Calculated properties

With r²SCAN, we obtain for Al_i (q = 0) in MgPtAl [#62] (24-atom cell) a density of states within about 0.4 eV of the Fermi level of 0.303 states/eV per atom.
With r²SCAN, we obtain for Pt_Pd (next to 1 Bi, 7 Pd and 3 Se) in Pd4BiSe [#12] (1 in 16) a density of states within about 0.4 eV of the Fermi level of 0.476 states/eV per atom.
With r²SCAN, we obtain for C_i (q = 0) in Hf3Ti2W3C4 [#156] (48-atom cell) (remark: doubtful: the cells may differ in a second way, such as a distortion that only some of them made, so their differences needn't come from the stated change) a density of states within about 0.4 eV of the Fermi level of 0.624 states/eV per atom.
Calculations on Hf_Ir (q = 0) (12-fold site) in HfIr6Si4 [#187] (33-atom cell) with HSEsol yield a density of states within about 0.4 eV of the Fermi level of 0.307 states/eV per atom.
With r2SCAN+SOC, we obtain for Ga_Zn in Cu7Zn [#225] (1 in 4) a density of states within about 0.4 eV of the Fermi level of 0.278 states/eV per atom.
Calculations on Cu_Pt (4-fold site) in Y2Pt3ZnGa4 [#21] (1 in 9) with MS-PBEl yield a density of states within about 0.4 eV of the Fermi level of 0.481 states/eV per atom.
Calculations on v_Ta (q = 0) (site 3 of 3) in Ta3NbV2C3 [#8] (27-atom cell) with PBEsol yield a density of states within about 0.4 eV of the Fermi level of 0.555 states/eV per atom.
With PBEsol, we obtain for In_Ag in Au4Ag [#139] (1 in 5) a density of states within about 0.4 eV of the Fermi level of 0.271 states/eV per atom.
Calculations on Rh_Nb in Nb3Se4 [#176] (8.33% Rh) with r²SCAN yield a density of states within about 0.4 eV of the Fermi level of 0.404 states/eV per atom.
With r²SCAN, we obtain for MgFeNi2C [#123] a density of states within about 0.4 eV of the Fermi level of 0.572 states/eV per atom, a spin polarisation near the Fermi level of 0.94 % and a largest spin moment on one atom of 2.390 μB.
With r2SCAN+rVV10, we obtain for V_W (q = 0) (site 2 of 2) in NbW2S3Se3 [#156] (36-atom cell) (remark: doubtful: the cells may differ in a second way, such as a distortion that only some of them made, so their differences needn't come from the stated change) a density of states within about 0.4 eV of the Fermi level of 0.441 states/eV per atom.
With PBEsol, we obtain for Mn2IrRhCo2Al2 [P-4m2] a density of states within about 0.4 eV of the Fermi level of 0.603 states/eV per atom, a spin polarisation near the Fermi level of 76.87 % and a largest spin moment on one atom of 2.941 μB.
With r²SCAN, we obtain for LaCdIn2Al4 [#123] a density of states within about 0.4 eV of the Fermi level of 0.349 states/eV per atom.
Calculations on TiAl3Co2Cu4 [#38] with TM yield a density of states within about 0.4 eV of the Fermi level of 0.338 states/eV per atom, a spin polarisation near the Fermi level of 17.53 % and a largest spin moment on one atom of 0.723 μB.
Calculations on Sr_Ta in beta-ditantalum nitride (1 in 18) with rMS-RPBEl yield a density of states within about 0.4 eV of the Fermi level of 0.324 states/eV per atom.
Calculations on Zr substituting for Ca in Ca2PtZn3Ga4 [P-4m2] (1 in 8) with N12 yield a density of states within about 0.4 eV of the Fermi level of 0.410 states/eV per atom.
With LDA, we obtain for Mo_Hf (12-fold site) in Hf5Te4 [#87] (20% Mo) a density of states within about 0.4 eV of the Fermi level of 0.529 states/eV per atom.
Calculations on Zr2InN [#194] with HSEsol yield a density of states within about 0.4 eV of the Fermi level of 0.318 states/eV per atom.
Calculations on a neutral O interstitial in TaAl2 [Pnma] (24-atom cell) with PBEsol yield a density of states within about 0.4 eV of the Fermi level of 0.388 states/eV per atom.
With PBEsol, we obtain for Hg_In (site 1 of 2) in Ti2In5 [#127] (1 in 20) a density of states within about 0.4 eV of the Fermi level of 0.699 states/eV per atom.
Calculations on TiRu2Ni2Al3 [Cm] with r2SCAN+rVV10+SOC yield a density of states within about 0.4 eV of the Fermi level of 0.426 states/eV per atom.
With PBEsol, we obtain for V_Cu (q = 0) in AuCu [#51] (32-atom cell) a density of states within about 0.4 eV of the Fermi level of 0.282 states/eV per atom.
With HSE06+D3(BJ), we obtain for Nb substituting for Ta (next to 1 S and 5 Se) in TaWSSe3 [Cm] (1 in 4) a density of states within about 0.4 eV of the Fermi level of 0.287 states/eV per atom.
Calculations on Au_Cu in W2CoPt4Cu [#47] (1 in 4) with AM05 yield a density of states within about 0.4 eV of the Fermi level of 1.232 states/eV per atom, a net spin moment of the cell of 0.012 μB and a largest spin moment on one atom of 1.294 μB.
Calculations on Ga substituting for Co in C15 TiCo2 [Fd-3m] (25% Ga) with r²SCAN (remark: doubtful: the average over energy may be far from the value at the Fermi level itself, and can even change the other way) yield a density of states within about 0.4 eV of the Fermi level of 1.151 states/eV per atom.
Calculations on Ga5Al7 [#12] with vdW-DF-cx yield a density of states within about 0.4 eV of the Fermi level of 0.398 states/eV per atom.
With HSE06, we obtain for Au_Mg (site 5 of 7) in Mg14ZrAl [#38] (1 in 28) a density of states within about 0.4 eV of the Fermi level of 0.377 states/eV per atom.
With SCAN, we obtain for P_i (q = 0) in Ta2BP [#194] (32-atom cell) a density of states within about 0.4 eV of the Fermi level of 0.277 states/eV per atom.
Calculations on Al_Pt in TiPtTe4 [#164] (1 in 4) with HSE06+D3(BJ) yield a density of states within about 0.4 eV of the Fermi level of 0.254 states/eV per atom.
Calculations on L12 Pt3Ag [#221] with OFR2 yield a density of states within about 0.4 eV of the Fermi level of 0.883 states/eV per atom.
Calculations on Re_Ni in CsCl-type nickel monoaluminide (1 in 16) with HSE06 yield a density of states within about 0.4 eV of the Fermi level of 0.327 states/eV per atom.
With mTASK, we obtain for CuPS [#62] a density of states within about 0.4 eV of the Fermi level of 0.036 states/eV per atom.